[rev-vdW-DF2] CH/Ni2Al3(10-11) (Al-terminated) (remark: this method missed its lab check): E_form using CH4 gas and H2 gas as references = 0.09 eV
[TASK] N on Si's site near the interface of pseudomorphic Si0.75Ge0.25 on Si(001), 2.4 Å deep on the Si side of interface 1, 4 Si bonds at the site (remark: one site in one model; one charge is only metastable; the same calculation in HSE06 missed its lab check): (+1/0) charge transition level above the VBM of Si0.75Ge0.25 = -0.15 eV
[PBEsol] hydroxylated m-HfO2(001) surface at a bridging OH coverage of 7.6 nm⁻², band of the O-H stretch of hydrogen-bonded OH bonded to two Hf (4 modes per cell), 1.1 nm² supercell: mean length of the bonds involved in the stretch = 1.002 Å
[DD-PBE0 on HSE06 geometries] rutile TiO2 (P42/mnm), Os on Ti's site, charge +1, spin 3/2, about D2h symmetry, nucleus: Ti with 6 O at 1.91 to 2.01 Å, 3.6 Å from the atom with the most spin, mean of 4 alike (remark: not checked against measurements): quadrupole coupling constant eQV_zz/h for titanium-47 = -17.2 MHz
[r2SCAN+rVV10] tetragonal (P42/nmc) phase of Hf0.5Zr0.5O2 with cation-site Y on 6.25% of cation sites and anion-site H on 3.12% of anion sites, zero pressure, one Hf15Zr15Y2O62H2 SQS (remark: not checked against measurements): VRH bulk modulus = 187 GPa, isotropic aggregate shear modulus, (GV + GR)/2 = 63 GPa
[HSE06 + transition-state theory with a kT/h prefactor] a regular Si-O bond near the interface of orthorhombic Hf0.5Zr0.5O2(100) on amorphous SiO2, 0.6 Å into the amorphous SiO2 from interface 1, total charge 0, reaction: among the atoms of Si-O + NH3, a step that breaks Hf-O, Hf-O and N-H and forms Hf-O and O-H (remark: one path at one site in one model; a more direct path may be much lower; not checked against measurements): log10 of the zero-point-energy-corrected forward reaction frequency in Hz (s⁻¹) at 125 °C = -20.7, log10 of the zero-point-energy-corrected forward reaction frequency in Hz (s⁻¹) at 400 °C = -6.7, log10(k_rev/s⁻¹) with zero-point energy correction at 125 °C = 10.0, log10(k_rev/s⁻¹) with zero-point energy correction at 400 °C = 11.4
[DD-r2SCAN] sphalerite (ZnS), N-on-S substitution, μ_tot(q = +2) = 1 μB, μ_tot(q = +1) = 0 μB (remark: it has rearranged away from the named sites): trap level Et − Ev (2+/+) = 0.34 eV, trap depth Ec − Et (2+/+) = 3.59 eV
[optB88-vdW on rev-vdW-DF2 geometries] rutile SnO2, clean (110) surface, ordered monolayer of the sulfonic acid C4H10O3S (R-SO3H → RSO3* + H*, R = butyl, H* on a surface anion) (remark: this kind of calculation missed its lab check; sensitive to the slab's thickness; at one density or more, not every molecule is bonded to the surface): optimal packing density among 2.33, 3.11 and 4.66 (lowest energy per molecule) = 2.33 molecules/nm²
[rev-vdW-DF2] a single Ru adatom on monolayer MoSe2 (remark: the same calculation in r2SCAN+rVV10 missed its lab check on metal adatoms): energy of adsorption from the free atom (negative for stable adsorption) = -2.800 eV
[ωB97X-D3(BJ)] gaseous MoO(HCOO)(OH)Br2: μ = 1.93 D
[rev-vdW-DF2] the reaction MoOI4* → MoI4* + O* on Si-terminated Mo5Si3(110) (remark: this method missed its lab check; the barrier may be far too high, as the path may not begin at the reactant's lowest pose): forward activation barrier from the adsorbed reactant = 0.82 eV, Ea,app (from the gas-phase reactant) = -3.76 eV
[r²SCAN] polar orthorhombic (Pca21) Hf0.5Zr0.5O2 with Ce on 6.25% of the cation sites, (001) film at +3% biaxial strain, one quasi-random Hf15Zr15Ce2O64 cell, uniform polarization reversal with the polar and spacer layers swapping roles (remark: not checked against measurements): barrier height for polarization switching = 1.2 meV per formula unit, ΔE between final and initial polarization states, E_final − E_initial, with dopants kept on their original sites = -0.3 meV per formula unit, half the switched polarization along c = 34.2 μC/cm²
[RPBE//r2SCAN+rVV10] OH- and H-covered (10-10) face of AlN (one OH on each topmost aluminum, one H on each topmost nitrogen), etch step *Al + *NH2 + HCl(g) → *Al-Cl + NH3(g) (HCl turning NH2 into NH3; once the site has reacted with 1 HCl), 0.93 nm² supercell (remark: not checked against measurements; a better way to the gas may need less; includes a rearrangement after desorption; includes the relief of any strain from the step before; other bonds change too; the surface is metastable, as it has a lower form): energy required to desorb the volatile reaction product = -0.15 eV
[rev-vdW-DF2] reaction TiCpCl3* → Ti(cyclo[CCHCHCHCH])Cl3* + H* on Al-terminated Al3Ti(110) precovered with 17.1 H per nm², 1.4 nm² surface supercell (remark: this method missed its lab check on clean surfaces' barriers; the surface itself rearranges; the layer rearranges into a higher form than its reference, and a lower one may exist; the search may have missed a lower arrangement of the layer): difference in gas-referenced transition-state energy between the covered and clean surfaces (covered − clean) = 0.03 eV
[RPBE//rev-vdW-DF2] NH2NH(ads) on Rh(111) precovered with cyclopentadienyl (Cp) groups at 1.9 per nm², 1.57 nm² surface supercell (remark: the same calculation in rev-vdW-DF2 missed its lab check on clean surfaces): E_form using NH3 gas and H2 gas as references = 1.92 eV
[rev-vdW-DF2] the reaction NH3* → NH2* + H* on Ru(0001) precovered with 5.9 C2H5 per nm², 1.02 nm² cell (remark: not checked against measurements): reaction energy relative to isolated adsorbed species, without coadsorbate interactions = -0.12 eV
[LAK with a full core hole on r2SCAN geometries] amorphous mixed oxide of indium, gallium and zinc in the atomic proportions 1:2:1, O atom (of a hydroxyl; neighbours Ga at 1.89 Å (which has 5 O), Ga at 2.05 Å (5 O); H at 1.001 Å; 1.0 Å from the defect) at interstitial H (charge +1; as a hydroxyl; nearest metals Ga at 2.4 Å, Ga at 2.4 Å, Zn at 2.6 Å, Zn at 2.7 Å and In at 2.8 Å) (remark: such values missed their lab check; a learned potential made the glass): defect-induced shift of the same atom's O K-edge onset = 1.96 eV, defect-induced shift of the same atom's O K-edge absorption centroid = 1.14 eV
[TASK] complex of one oxygen vacancy and 2 hydrogen atoms near the interface of HfO2 on Si(001), 6.5 Å into amorphous HfO2 from interface 1, the upper Si(001) face against HfO2 (remark: one site in one model; one charge is only metastable; the passivant doesn't stay bonded at the defect; an unsure charge correction; its depth differs with its charge; the same calculation in HSE06 missed its lab check): energy of the +4/+2 charge transition level above the valence-band maximum of silicon = -0.78 eV, energy of the +3/+2 charge transition level above the valence-band maximum of silicon = -2.05 eV
[r2SCAN with semicore states] amorphous mixed oxide of indium, gallium and zinc in the atomic proportions 2:3:1, O atom (bonded to 2 In and 1 Ga at 1.86 to 2.20 Å), quenched structure 4, no defects (remark: such values missed their lab check; a learned potential made the glass): electric quadrupole coupling constant C_Q of the O-17 nucleus = 5.08 MHz
[HSE06] interstitial H near the monoclinic ZrO2(001)/amorphous SiO2 interface, 0.4 Å from interface 1 in a-SiO2, bonded to 1 O for q = +1 and to 2 Zr for q = -1 (remark: one site in one model; the H stays a proton, with its electrons on the stack's own atoms): total spin moment in charge state 0 = 1 Bohr magnetons, H–O bond length, the shortest bond of the H atom, in charge state 0 = 0.963 Å, intrinsic atomic orbital charge, H atom, q = 0 = 0.40 e, peak single-atom spin from Hirshfeld population analysis, on Zr, in the 0 charge state = 0.34 Bohr magnetons
[transition-state theory on RPBE//r2SCAN+rVV10] LaF3(0001) surface, ligand transfer F* + AlCl(CH3)2 → CH3* + AlFCl(CH3), which hands CH3 to a top La atom (originally bonded to 9 F; already with 1 CH3 in place of as many F), surface unit cell of 1.33 nm² (remark: r2SCAN+rVV10 missed its lab check on barriers; a higher saddle may lie on the way; a lower path may exist): lg(r/s⁻¹) per free surface site at 350 °C, starting from the gas at a pressure of 1 Torr = -14.8, log10 of the unimolecular rate constant in s⁻¹ at 150 °C, adsorbed state to transition state = -12.8, log10 of the unimolecular rate constant in s⁻¹ at 250 °C, adsorbed state to transition state = -7.9, log10 of the unimolecular rate constant in s⁻¹ at 350 °C, adsorbed state to transition state = -4.7
[RPBE on r2SCAN geometries] V atom inserted into amorphous Ir45Ta55, inserted into the largest voids, then relaxed, average over sites (remark: not checked against measurements; a learned potential made the glass): E_sol vs. bulk V = 0.10 eV, E_sol at the saddle point of the easiest hop, referenced to bulk V = 1.31 eV
[PBEsol] isolated W_ad on Pt(111) with a 1/4 ML I adlayer (remark: not checked against measurements; it has partly or wholly broken a bond of the surface; the added element's arrangement is assumed): hopping barrier along the easiest diffusion direction = 0.327 eV
[PBEsol on r2SCAN geometries] Ni atom inserted into amorphous GeS2, averaged over the lowest-energy site in each cell (remark: not checked against measurements; a learned potential made the glass; the guest binds to a flaw of the glass in some cells): trap level Et − Ev (2+/0) = 0.13 eV, trap level Et − Ev (0/-) = 1.09 eV